Calculated properties

reaction AlH3(N(CH3)3)* → AlH2(N(CH3)3)* + H* on Rh(111) precovered with 1.3 hfac per nm², 1.57 nm² cell, hfac: hexafluoroacetylacetonate by r2SCAN+rVV10//rev-vdW-DF2 (remark: the same calculation in rev-vdW-DF2 missed its lab check on clean surfaces' barriers; the slab's lower magnetic state isn't used; the clean surface's value is doubtful; the clean surface's cell may differ in width) → transition-state energy relative to that on the clean surface, both referenced to the gas phase -0.54 eV
germanium (Ge), In–vacancy pair, charge-state-specific ground-state geometry by DFT-HSE06 (remark: the spin is unsure) → double acceptor level (-/2-) above E_v 0.43 eV, pressure coefficient of the (-1/-2) charge transition level with respect to the valence band edge 10 meV/GPa, pressure coefficient of the energy separation from the (-1/-2) level up to the CBM 40 meV/GPa
amorphous In-Zn oxide (In:Zn = 2:1), In atom (bonded to 5 O at 2.07 to 2.23 Å), defect-free, quenched sample 6 by r2SCAN with semicore states (remark: such values missed their lab check, which had only other elements; a learned potential made the glass) → nuclear quadrupole interaction constant C_Q(¹¹⁵In) -218 MHz
a-HfO₂ (6.7 F/nm²), C atom (bonded to 3 H and Al; C-Al 1.99 Å) of intact adsorbed AlMe3, adsorbed at a surface density of 0.84 × 10¹⁴ per cm² by PBEsol ΔSCF on r2SCAN+rVV10 geometries (remark: its lab check passed, but had no case like this; one small patch, and a learned potential made the glass; the surface is metastable, as it has a lower form) → C 1s binding energy (referenced to the vacuum level of the adsorbate-free surface, calibrated to one measured line) 288.78 eV
gaseous Pt(OH)(acac), name: (acetylacetonato)(hydroxo)platinum by binary-encounter-Bethe (BEB) theory on G0W0 levels//ωB97X-D3(BJ) (remark: not checked against measurements) → k_ion (Maxwellian electrons, k_BT = 2 eV) 9.3e-16 m³/s, k_ion (Maxwellian electrons, k_BT = 3 eV) 6.3e-15 m³/s, k_ion (Maxwellian electrons, k_BT = 5 eV) 3.6e-14 m³/s, k_ion (Maxwellian electrons, k_BT = 10 eV) 1.8e-13 m³/s
α-cristobalite SiO2(101) with 4.9 single silanols per nm², reaction O-Ti(C5H5)(NMe2)2* + O3 → O-Ti(NMe2)2(C5H5O3)* (oxidant's insertion; following O-H* + TiCp(NMe2)3 → O-Ti(C5H5)(NMe2)2* + HNMe2; the grafted Ti is bonded to one O of the surface), 1.63 nm² cell by RPBE//r2SCAN+rVV10 (remark: not checked against measurements; a higher saddle may lie on the way; an electron probably moves on adsorption; one determinant describes ozone poorly; the surface has already gained unpaired spins) → E_a (relative to the adsorbed state) 0.92 eV
sublimation 1/3 Cu3(C5BrF6N2)3(s) → CuBrC5F6N2(g) (C5BrF6N2 has SMILES FC(F)(F)c1n[n-]c(C(F)(F)F)c1Br), molecular crystal, P21/c, Z = 8 (primitive cell), ordered model of the disordered structure by r2SCAN-D4//rev-vdW-DF2 (remark: the same calculation in rev-vdW-DF2 missed its lab check on differences between like compounds) → sublimation energy excluding zero-point and thermal contributions 320.5 kJ mol⁻¹, ΔH_subl at 298 K (est., static energy less 2RT) 315.6 kJ mol⁻¹
hydroxylated monoclinic ZrO₂ (1̄11) facet with 4.5 μ-OH groups per nm², surface O atom (bonded to 3 Zr, and to Hf of the adsorbate; 1.1 Å below the adsorbate-free surface's top heavy atom; one of 2 alike) beside the adsorbed product of the step O-H* + O-Hf(NMe2)3* → (O)2Hf(NMe2)2* + HNMe2 (earlier: Hf(NMe2)4 binds at O-H and loses NMe2 as HNMe2), adsorbed at a surface density of 0.75 × 10¹⁴ per cm² by PBEsol ΔSCF on r2SCAN+rVV10 geometries (remark: its lab check passed, but had no case like this; the product may have lower forms) → O 1s binding energy (referenced to the vacuum level of the adsorbate-free surface, calibrated to one measured line) 534.45 eV, oxygen 1s core-electron binding energy shift (ΔCEBE) from the same level in the substrate -0.38 eV
amorphous indium gallium zinc oxide with an atomic ratio of In:Ga:Zn = 10:1:1, In atom (bonded to 5 O; 3.87 Å from the defect) at interstitial H (charge -1; as H on metal; nearest metals Ga at 1.6 Å, In at 2.9 Å, In at 3.1 Å, Zn at 3.2 Å and In at 3.3 Å) by LAK on r2SCAN geometries (remark: such values missed their lab check, which had only other elements; a learned potential made the glass; the structure isn't a minimum in HSE06; usually not the lowest form at this charge) → nuclear quadrupole interaction constant C_Q(¹¹⁵In) 184 MHz
O vacancy near the interface of monoclinic-phase HfO₂(001) on an amorphous SiO₂ layer, 0.5 Å into the monoclinic HfO2 from interface 2, total charge 0, reaction: the O vacancy + H2 → 2 H on its cations by HSE06 + transition-state theory with a kT/h prefactor (remark: one path at one site in one model; not checked against measurements) → log10(k_reverse [s⁻¹]) at 125 °C, incl. ZPE -18.6, log10(k_reverse [s⁻¹]) at 400 °C, incl. ZPE -5.5
the reaction MoCp2Cl2* → Mo(cyclo[CCHCHCHCH])CpCl2* + H* on Mo(110) precovered with 6.8 Cl per nm², 1.75 nm² cell by harmonic transition-state theory on RPBE//rev-vdW-DF2 (remark: an adsorbed state may be short-lived; may be too fast, as any rise to the separated fragments isn't counted; the reactant is unbound in this method, so this means little) → log10 k_fwd (s⁻¹) at 200 °C 1.9, log10 k_fwd (s⁻¹) at 300 °C 3.7, log10 k_fwd (s⁻¹) at 400 °C 4.9
HfN(110)/Pca2_1-Hf₀.₅Zr₀.₅O₂(001)/HfN(110) heterostructure under short-circuit boundary conditions, 8 cation planes thick, ordered alloy, rock-salt HfN strained to fit the film, abrupt single-domain model, polarization counted from cubic fluorite, at the interface that the polarization points toward by r2SCAN+rVV10 (remark: not checked against measurements; the electrode is strained by up to 5.1%; the film reconstructed here) → interfacial O–Hf contact density (O in the film, Hf in the electrode) 13.9 per nm², shortest O(film)–Hf(electrode) distance 2.06 angstrom, average contact length d_avg from oxygen in the film to hafnium in the electrode 2.16 angstrom, interfacial Zr–N contact density (Zr in the film, N in the electrode) 5.0 per nm², shortest Zr(film)–N(electrode) distance 2.19 angstrom, average contact length d_avg from zirconium in the film to nitrogen in the electrode 2.31 angstrom
a-HfO₂/a-InGa₃Zn₂O₈ stack, Ga atom (bonded to 3 O at 1.80 to 1.95 Å and 1 N at 1.92 Å; bonded to the added N; 1.9 Å into the amorphous InGa3Zn2O8 from the interface) at an O vacancy with 2 N in place of 2 O beside it (charge +6; 0.5 Å into the amorphous InGa3Zn2O8 from the interface) in a stack by HSE06 ΔSCF (remark: atoms' shifts narrowly missed their lab check; one small model of the interface; includes a wider rearrangement of the stack; an unsure alignment; atoms move off their sites; the defect has rebonded away from its first site) → Ga 2p chemical shift from the average binding energy in the bulk-like region of the amorphous InGa₃Zn₂O₈ in the absence of the defect 0.58 eV
4H-SiC [P63mc], Mo on Si's site, 4H polytype, charge 0, spin 1, on the quasi-cubic site of Si, about C3v symmetry, nucleus: Mo with 4 C at 2.02 to 2.07 Å, part of the defect and with the most spin by DD-PBE0 on HSE06 geometries (remark: transition-metal guests' couplings missed their lab check; the orbital term is left out, and may be large) → ⁹⁵Mo Fermi contact coupling 53.8 MHz, anisotropic ⁹⁵Mo hyperfine constant b (A∥ = a + 2b) -3.72 MHz
a free-standing (110) film of 6 cation layers cut from rutile (P42/mnm) GeO2, 2×1 cell, bare by LDA on r2SCAN+rVV10 geometries (remark: not checked against measurements) → surface formation energy (mean of both faces) 1.3 J/m2, energy with the rutile-structured bulk (P42/mnm) taken as zero 241.7 meV per cation, magnitude of the vacuum-level step across the film 0.00 eV
Mo(CO)6 adsorbed on Si-terminated tetragonal MoSi2(112) precovered with 4.8 CH3 per nm², 1.65 nm² cell by rev-vdW-DF2 (remark: this method missed its lab check on clean surfaces; an adsorbed state may be short-lived; it binds differently on the clean surface) → E_ads − E_ads(clean surface), positive if weaker 0.21 eV
Al₃O₃N in non-crystalline form, reaction Al-O + H2 → Al-H + H-O of one molecule with one Al-O bond, at one 1.78 Å bond picked for a low product, with the attacked Al bonded to 4 O and 1 N, and the leaving O to 3 Al at angles of 131° and 134° to the bond by rev-vdW-DF2 on r2SCAN+rVV10 geometries (remark: the same calculation in r2SCAN+rVV10 missed its lab check on reaction energies; a learned potential made the glass; other bonds change too; the search is unsure in glasses with a metal; the attacked bond doesn't fully break) → net reaction energy E_rxn (reference: molecule in vacuum and empty glass matrix, negative values favorable) 0.43 eV
TaB2 [P6/mmm], interstitial C, most stable site, C next to 2 B, host B displaced off the lattice sites by DFT-r2SCAN (remark: the real crystal is probably full of vacancies, unlike this ideal one) → QTAIM atomic charge q(C) -2.40 e, Bader atomic volume of carbon 9.4 Å^3
pristine β-Ga₂O₃(010), F atom (bonded to Mo; F-Mo 1.81 Å; one of 2 alike) of intact adsorbed MoF6, adsorbed at a surface density of 0.73 × 10¹⁴ per cm² by r2SCAN+rVV10 (remark: the surface is metastable, as it has a lower form; partly dissociated, with a bond stretched by over 18%; at best metastable, as a reacted form is lower; a bond of the surface opens) → vertical position with respect to the top non-H surface atom prior to adsorption 2.4 angstrom
(CH₃)₂NNH₂ on Ru(0001) with 5.9 preadsorbed Cl atoms per nm², A = 1.02 nm² by r2SCAN+rVV10//rev-vdW-DF2 (remark: the same calculation in rev-vdW-DF2 missed its lab check on clean surfaces) → ΔE_ads (negative for stable adsorption) -1.63 eV, E_ads − E_ads(clean surface), positive if weaker 0.44 eV
amorphous indium gallium zinc oxide with an atomic ratio of In:Ga:Zn = 3:1:1, Ga atom (bonded to 5 O; 3.22 Å from the defect) at an O vacancy with one H 2.7 Å away (charge -1; as H on metal; the missing O was bonded to 2 In and 1 Ga; the metals nearest to the vacant site are In at 1.5 Å, Ga at 1.7 Å, In at 2.9 Å, Zn at 3.2 Å and In at 3.3 Å) by LAK on r2SCAN geometries (remark: such values missed their lab check; a learned potential made the glass; metals trap two of the electrons, and in HSE06 such forms are almost never as stable as charge +1; includes a lasting rearrangement of the glass) → ⁷¹Ga QCC (C_Q) -15.9 MHz
gaseous In(NH2), name: amidoindium by binary-encounter-Bethe (BEB) theory on G0W0 levels//ωB97X-D3(BJ) (remark: this method missed its lab check) → maximum total ionisation cross section by electron impact 7.84 Å²
zinc oxide (ZnO) [P6₃mc, No. 186], wurtzite, under hydrostatic tensile stress by DFT-r2SCAN → energy change ΔE from the unstrained state at 0.8% average linear strain 3.3 meV/atom, energy change ΔE from the unstrained state at 2% average linear strain 19.2 meV/atom, energy change ΔE from the unstrained state at 4% average linear strain 70.8 meV/atom, energy change ΔE from the unstrained state at 6% average linear strain 148.8 meV/atom, energy change ΔE from the unstrained state at 8% average linear strain 247.9 meV/atom, energy change ΔE from the unstrained state at 10% average linear strain 363.7 meV/atom
amorphous In-Ga oxide (In:Ga = 2:1), In atom (bonded to 5 O; 3.64 Å from the defect) at an O vacancy (charge +2; the missing O was bonded to 2 In and 1 Ga; nearest metals Ga at 2.1 Å, In at 2.3 Å, In at 2.4 Å, In at 3.4 Å and In at 3.6 Å) by DFT-r2SCAN (remark: not checked against measurements; a learned potential made the glass; without the cell's charged background, about 0.2 eV higher per unit of positive charge; with the core hole its sign may differ) → initial-state contribution to the In 1s binding energy shift from the average over In atoms in the defect-free film 0.03 eV, initial-state contribution to the In 1s binding energy shift, referenced to the same atom with no defect present -0.01 eV